{"formula": "MnCoFe6", "sg": "Pmm2", "case": "at p = 4 GPa", "xc": "DFT-PBEsol", "calculated bandgap energy [eV]": 0.00}